Task: estimate the HSE result for SnSiGe2 (Pm).
Answer: mixing energy relative to SnGe$_{3}$ and SnSi$_{3}$ in the R3m structure 1.820 meV atom⁻¹